First-principles data

Ga<sub>3</sub>RuCaLi in R3m by DFT-r2SCAN (remark: without LO-TO splitting) -> ω<sub>max</sub>(Γ) 347 cm^-1
Hf3P4 in R-3m by DFT-PBEsol (remark: without LO-TO splitting) -> ω<sub>max</sub>(Γ) 354 cm^-1
CdSr<sub>2</sub>I<sub>6</sub> in P-31m, under 1.5 GPa by DFT (LDA) (remark: without LO-TO splitting) -> ω<sub>max</sub>(Γ) 161 cm^-1
Mo<sub>4</sub>WTa in P-3m1 by DFT-PBEsol (remark: without LO-TO splitting) -> ω<sub>max</sub>(Γ) 239 cm^-1
InAlCl6 in C2, +1% biaxial strain in the (001) plane, other dimensions held by rVV10 (remark: without LO-TO splitting) -> ω<sub>max</sub>(Γ) 344 cm^-1
PtHfS<sub>4</sub> in P-3m1, biaxially strained by +1% in the (0001) plane by DFT (LDA) (remark: without LO-TO splitting) -> ω<sub>max</sub>(Γ) 336 cm^-1
Zn<sub>2</sub>HgSSe<sub>2</sub> in Imm2 by PET-OMat-S+D3(BJ) (machine-learned potential) (remark: without LO-TO splitting) -> ω<sub>max</sub>(Γ) 275 cm^-1
PdPtHf<sub>4</sub> in P4/mmm, +2.4% uniaxial strain parallel to [001] by DFT-r2SCAN (remark: without LO-TO splitting) -> ω<sub>max</sub>(Γ) 174 cm^-1
CaGeTe<sub>2</sub> in R-3m, under 4 GPa by DFT-r2SCAN (remark: without LO-TO splitting) -> ω<sub>max</sub>(Γ) 216 cm^-1
Mg<sub>4</sub>SeTe<sub>3</sub> in Cmmm by DFT-PBEsol (remark: without LO-TO splitting) -> ω<sub>max</sub>(Γ) 306 cm^-1
Na2AgAsTe4 in I-4 by DFT-r2SCAN (remark: without LO-TO splitting) -> ω<sub>max</sub>(Γ) 220 cm^-1
CuCo<sub>3</sub>Ca<sub>2</sub> in R-3m, in the Ca<sub>2</sub>Co<sub>3</sub>Au lattice by DFT-HSE06 (remark: without LO-TO splitting) -> ω<sub>max</sub>(Γ) 232 cm^-1
CuGaSn in F-43m by DFT-PBEsol (remark: without LO-TO splitting) -> ω<sub>max</sub>(Γ) 169 cm^-1
PtHf<sub>3</sub>Se<sub>8</sub> in P-3m1, biaxially strained by +0.8% in the (0001) plane by rVV10 (remark: without LO-TO splitting) -> ω<sub>max</sub>(Γ) 215 cm^-1
GaAl5N6 in P31m by DFT-PBEsol (remark: without LO-TO splitting) -> ω<sub>max</sub>(Γ) 719 cm^-1
Ti3Ga5 in Pmmm by DFT-PBEsol (remark: without LO-TO splitting) -> ω<sub>max</sub>(Γ) 305 cm^-1
Cs4TlI4Cl in I4, +1.6% uniaxial strain along [100], other dimensions held by DFT-r2SCAN (remark: without LO-TO splitting) -> ω<sub>max</sub>(Γ) 106 cm^-1
Hg2Zn3S2Te3 in R3m, -1% biaxial strain in the (10-10) plane by DFT-PBEsol (remark: without LO-TO splitting) -> ω<sub>max</sub>(Γ) 318 cm^-1
B2CO in I-42d, at 10 GPa by DFT-r2SCAN (remark: without LO-TO splitting) -> ω<sub>max</sub>(Γ) 1263 cm^-1
Pt<sub>2</sub>LaSrSb<sub>2</sub> in P-3m1 by DFT-r2SCAN (remark: without LO-TO splitting) -> ω<sub>max</sub>(Γ) 185 cm^-1
CuLi<sub>3</sub>Cl<sub>4</sub> in I-42m by DFT-PBEsol (remark: without LO-TO splitting) -> ω<sub>max</sub>(Γ) 377 cm^-1
NaAlS2 in I-4m2 by MACE-MPA-0 (machine-learned potential) (remark: without LO-TO splitting) -> ω<sub>max</sub>(Γ) 455 cm^-1
GaInPAs in P3m1 by DFT-PBEsol (remark: without LO-TO splitting) -> ω<sub>max</sub>(Γ) 353 cm^-1
Pb4SnS4Se in R3m by SevenNet-l3i5 (machine-learned potential) (remark: without LO-TO splitting) -> ω<sub>max</sub>(Γ) 227 cm^-1